Computed values

[r2SCAN meta-GGA] low-density a-InGaZnO4 (ρ = 5.24 g/cm³), Ga atom (bonded to 4 O at 1.82 to 1.87 Å) (the higher in coupling of 2 such), quenched structure 8, no defects (remark: such values missed their lab check; a learned potential made the glass): C_Q(⁷¹Ga) = 7.2 MHz, EFG tensor asymmetry = 0.23
[LAK on r²SCAN geometries] amorphous In-Ga-Zn-O (In:Ga:Zn = 4:2:3), Ga atom (bonded to 5 O; 2.98 Å from the defect) at an O vacancy holding two H (charge 0; as two H on metals; the missing O was bonded to 3 In; nearest metals In at 2.0 Å, In at 2.2 Å, In at 2.3 Å, Ga at 3.0 Å and Zn at 3.1 Å) (remark: such values missed their lab check; a learned potential made the glass): C_Q(⁷¹Ga) = 14.5 MHz
[r2SCAN meta-GGA] amorphous In-Ga-Zn-O (In:Ga:Zn = 4:1:1), Ga atom (bonded to 4 O; to 5 O without the defect; 2.45 Å from the defect) at an O vacancy (charge +2; the missing O was bonded to 3 In and 1 Ga; nearest metals In at 2.2 Å, In at 2.3 Å, In at 2.4 Å, Ga at 2.4 Å and In at 3.1 Å) (remark: such values missed their lab check; a learned potential made the glass): C_Q(⁷¹Ga) = 10.5 MHz, EFG tensor asymmetry = 0.88
[r²SCAN with semicore states] Ga2O3 in the amorphous phase, Ga atom (bonded to 4 O at 1.81 to 1.90 Å), quenched structure 3, no defects (remark: such values missed their lab check; a learned potential made the glass): C_Q(⁷¹Ga) = -23.2 MHz
[r²SCAN with semicore states] amorphous oxide of In and Ga in the atomic ratio 1:1, Ga atom (bonded to 4 O at 1.80 to 1.86 Å), quenched structure 1, no defects (remark: such values missed their lab check; a learned potential made the glass): C_Q(⁷¹Ga) = -22.8 MHz
[LAK on r²SCAN geometries] amorphous In-Ga-Zn oxide (In:Ga:Zn = 1:2:1), Ga atom (neighbours O at 1.81, 1.85, 1.89 and 1.90 Å; nearest metal Zn at 3.04 Å; 3.02 Å from the defect) at interstitial H (charge +1; as a hydroxyl; nearest metals Zn at 2.3 Å, Ga at 2.5 Å, In at 2.7 Å, Zn at 2.8 Å and Ga at 3.0 Å) (remark: such values missed their lab check; a learned potential made the glass; includes a lasting rearrangement of the glass): C_Q(⁷¹Ga) = 22.8 MHz, EFG tensor asymmetry = 0.28
[HSE06 on r²SCAN geometries] amorphous oxide of Ga and Zn in the atomic ratio 5:1, Ga atom (bonded to 4 O; 3.83 Å from the defect) at an O vacancy holding one H (charge -1; as H on metal; the missing O was bonded to 2 Ga and 1 Zn; nearest metals Ga at 1.2 Å, Ga at 1.8 Å, Zn at 2.5 Å, Ga at 3.3 Å and Ga at 3.3 Å) (remark: such values missed their lab check; a learned potential made the glass; metals trap two of the electrons, and in HSE06 such forms are almost never as stable as charge +1): C_Q(⁷¹Ga) = 17.2 MHz
[HSE06 on r²SCAN geometries] amorphous Ga-Zn oxide (Ga:Zn = 1:2), Ga atom (bonded to 4 O; 3.63 Å from the defect) at an O vacancy holding one H (charge +1; as H on metal; the missing O was bonded to 2 Ga and 2 Zn; nearest metals Ga at 1.7 Å, Zn at 2.5 Å, Zn at 2.7 Å, Zn at 3.4 Å and Ga at 3.6 Å) (remark: such values missed their lab check; a learned potential made the glass; includes a lasting rearrangement of the glass): C_Q(⁷¹Ga) = 20.0 MHz
[r2SCAN meta-GGA] amorphous oxide of In and Ga in the atomic ratio 3:1, Ga atom (bonded to 4 O; 3.91 Å from the defect) at an O vacancy holding one H (charge +1; as H on metal; the missing O was bonded to 1 In and 2 Ga; nearest metals Ga at 2.1 Å, In at 2.3 Å, Ga at 2.7 Å, Ga at 3.3 Å and In at 3.5 Å) (remark: such values missed their lab check; a learned potential made the glass): C_Q(⁷¹Ga) = 32.3 MHz, EFG tensor asymmetry = 0.29
[LAK on r²SCAN geometries] amorphous oxide of In and Ga in the atomic ratio 1:5, Ga atom (bonded to 5 O; 3.13 Å from the defect) at interstitial H (charge -1; as H on metal; nearest metals Ga at 1.5 Å, Ga at 2.8 Å, Ga at 3.1 Å, Ga at 3.3 Å and In at 3.4 Å) (remark: such values missed their lab check; a learned potential made the glass; usually not the lowest form at this charge): C_Q(⁷¹Ga) = 13.1 MHz
[LAK on r²SCAN geometries] amorphous In-Ga-Zn-O (In:Ga:Zn = 2:2:1), Ga atom (bonded to 4 O; 2.92 Å from the defect) at interstitial H (charge -1; as a hydroxyl; nearest metals Ga at 2.3 Å, In at 2.7 Å, Ga at 2.9 Å, In at 2.9 Å and Ga at 2.9 Å) (remark: such values missed their lab check; a learned potential made the glass; metals trap two of the electrons, and in HSE06 such forms are almost never as stable as charge +1): C_Q(⁷¹Ga) = 12.5 MHz
[LAK on r²SCAN geometries] amorphous In-Ga-Zn-O (In:Ga:Zn = 2:1:1), Ga atom (bonded to 5 O at 1.80 to 2.14 Å), quenched structure 2, no defects (remark: such values missed their lab check; a learned potential made the glass): C_Q(⁷¹Ga) = 16.6 MHz
[HSE06 on r²SCAN geometries] amorphous In-Ga-Zn oxide (In:Ga:Zn = 1:3:2), Ga atom (bonded to 4 O; 3.09 Å from the defect) at an O vacancy holding one H (charge -1; as H on metal; the missing O was bonded to 1 In, 1 Ga and 1 Zn; nearest metals Zn at 1.5 Å, Ga at 1.6 Å, In at 2.4 Å, Ga at 3.1 Å and Zn at 3.3 Å) (remark: such values missed their lab check; a learned potential made the glass; the structure isn't a minimum in HSE06; metals trap two of the electrons, and in HSE06 such forms are almost never as stable as charge +1): C_Q(⁷¹Ga) = 16.5 MHz
[HSE06 on r²SCAN geometries] amorphous oxide of Ga and Zn in the atomic ratio 2:1, Ga atom (bonded to 4 O; 3.60 Å from the defect) at an O vacancy holding one H (charge -1; as H on metal; the missing O was bonded to 2 Ga and 2 Zn; nearest metals Ga at 1.1 Å, Ga at 1.7 Å, Zn at 2.5 Å, Ga at 3.2 Å and Zn at 3.4 Å) (remark: such values missed their lab check; a learned potential made the glass; metals trap two of the electrons, and in HSE06 such forms are almost never as stable as charge +1; includes a lasting rearrangement of the glass): C_Q(⁷¹Ga) = 21.8 MHz